With HSE06, we obtain for NaSr<sub>2</sub>Fe<sub>2</sub>N<sub>3</sub> (space group C2/c) a calculated minimum vertical band gap of 1.763 eV and a maximum spin magnetic moment on a single atom of 3.075 μ_B.

Calculations on Ca2CdO3 (space group P-3m1) with LC-ωPBE yield a calculated minimum vertical band gap of 9.655 eV.

With HSE06, we obtain for Si<sub>7</sub>Ge<sub>2</sub>Sn<sub>5</sub> (space group R3m) a calculated minimum vertical band gap of 0.401 eV.

With M11, we obtain for Cd<sub>4</sub>ZnSTeSe<sub>3</sub> (space group C2) (+2.4% strain along the [010] axis, no transverse cell relaxation) a calculated minimum vertical band gap of 6.448 eV.

Calculations on Mg2CdZnO4 (space group P3m1) (+1.2% biaxial strain in the (0001) plane) with HISS yield a calculated minimum vertical band gap of 3.038 eV and a hole conductivity effective mass (directional harmonic mean) of 1.259 m0.

Calculations on carbon dioxide (space group Pnma) with r2SCAN+rVV10 yield a calculated minimum vertical band gap of 7.237 eV.

Calculations on Sn6SSeTe4 (space group Cm) (on the lattice of Pb6SSeTe4) with evGW0@PBEsol yield a calculated minimum vertical band gap of 0.384 eV.

Calculations on GeCSi<sub>6</sub> (space group Cmm2) with HSE06 (remark: doubtful) yield a calculated minimum vertical band gap of 0.446 eV.

Calculations on Y3Lu3Ta2O14 (space group C2) (+3.6% shear strain between [010] and [001]) with HSE06@PBE yield a calculated minimum vertical band gap of 5.698 eV.

With HSE06, we obtain for Zr<sub>4</sub>Rh<sub>4</sub>SbAs<sub>3</sub> (space group P-43m) (ε_[001] = -0.75%, uniaxial) a calculated minimum vertical band gap of 1.736 eV, a hole conductivity effective mass (directional harmonic mean) of 0.353 m0, a ΔE vs. the undeformed cell of 0.557 meV/atom and a uniaxial stress σ (positive in tension) of -1.180 GPa.

Calculations on dialuminum triselenide (space group I4<sub>1</sub>md) with WC yield a calculated minimum vertical band gap of 2.511 eV. In the lab, Al2Se3 (wurtzite, P63mc) shows a band gap of 3.1 eV (298 K).

Calculations on Pb2H7NS (space group Cc) with TASK yield a calculated minimum vertical band gap of 2.734 eV.

Calculations on CsICl<sub>6</sub> (space group R-3) with r²SCAN yield a calculated minimum vertical band gap of 2.740 eV.

Calculations on ZnTiF6 (space group Fm-3m) (at 12 GPa) with HSE06 yield a calculated minimum vertical band gap of 6.548 eV.

Calculations on TlSnSbBr<sub>6</sub> (space group P312) (biaxial ε<sub>∥</sub> = -2.4%, (0001) plane) with HSE06 yield a calculated minimum vertical band gap of 2.678 eV, a ΔE vs. the undeformed cell of 3.315 meV/atom and a mean in-plane stress (negative in compression) of -0.535 GPa.

Calculations on C<sub>18</sub>H<sub>24</sub>N<sub>2</sub>O<sub>4</sub> (space group P-1) with GLLB-SC yield a calculated minimum vertical band gap of 1.792 eV.

Calculations on MgZn<sub>4</sub>Se<sub>4</sub>Te (space group R3m) (lattice parameters set to CdZn<sub>4</sub>Se<sub>4</sub>Te values) with r²SCAN yield a calculated minimum vertical band gap of 0.846 eV.

With GW (G0W0@HSE06), we obtain for Rb<sub>2</sub>SrSn<sub>2</sub>S<sub>4</sub> (space group C2/m) (biaxial ε<sub>∥</sub> = +1%, (001) plane) a calculated minimum vertical band gap of 2.071 eV.

Calculations on SrTiV2O8 (space group P-3m1) (+2.4% biaxial strain in the (11-20) plane) with GLLB-SC yield a calculated minimum vertical band gap of 4.162 eV.

With revTPSS, we obtain for Ba<sub>2</sub>HfOS<sub>3</sub> (space group Immm) (biaxial ε<sub>∥</sub> = -0.5%, (001) plane) a calculated minimum vertical band gap of 1.688 eV.

Calculations on CaAgTeF (space group P4/nmm) (+0.5% uniaxial strain along [001]) with HSE06 yield a calculated minimum vertical band gap of 2.150 eV, a ΔE vs. the undeformed cell of 0.048 meV/atom and a uniaxial stress σ (positive in tension) of 0.255 GPa.

With TASK, we obtain for YSb<sub>2</sub>O<sub>4</sub>Cl (space group P4/mmm) a calculated minimum vertical band gap of 2.469 eV.

With GW (G0W0@r2SCAN), we obtain for Cd<sub>2</sub>Zn<sub>3</sub>Se<sub>3</sub>Te<sub>2</sub> (space group R3m) a calculated minimum vertical band gap of 0.995 eV.

Calculations on wurtz-stannite MgCu<sub>2</sub>SiSe<sub>4</sub> (biaxial ε<sub>∥</sub> = +4.5%, (010) plane) with HSE06 yield a calculated minimum vertical band gap of 1.809 eV.